MoI adsorbed on the Si-terminated (112) surface of tetragonal MoSi2; rev-vdW-DF2; minimum adsorbate–surface Mo–Si distance 2.49 Å; shortest Mo_ads–Mo_surf distance 3.23 Å; internal Mo-I bond length of the adsorbate 2.62 Å
Mo(CH3C(CH2)(CH3)N)((CH3)3CN) adsorbed on Si-terminated Mo3Si(110); rev-vdW-DF2; minimum adsorbate–surface Mo–Si distance 2.50 Å; shortest Mo_ads–Mo_surf distance 2.75 Å; minimum adsorbate–surface C–Si distance 1.98 Å; minimum adsorbate–surface C–Mo distance 2.54 Å; minimum adsorbate–surface H–Mo distance 2.04 Å; minimum adsorbate–surface N–Si distance 1.84 Å
Mo(cyclo[CCHCHCHCHCH]) adsorbed on Si-terminated Mo5Si3(110); rev-vdW-DF2; minimum adsorbate–surface Mo–Si distance 2.44 Å; shortest Mo_ads–Mo_surf distance 2.81 Å; minimum adsorbate–surface C–Mo distance 2.27 Å; longest Mo-C bond length in the adsorbate 2.36 Å; length of the longest C-C bond within the adsorbed species 1.45 Å
MoCl adsorbed on Mo(321) precovered with 16.2 Si per nm², 1.11 nm² cell; rev-vdW-DF2; minimum adsorbate–surface Mo–Si distance 2.46 Å; shortest Mo_ads–Mo_surf distance 3.31 Å; internal Mo-Cl bond length of the adsorbate 2.32 Å